First-principles data

Within LDA, SnMoS₄ in C2/m, No. 12 is found to have a computed band-gap energy of 0.0 eV.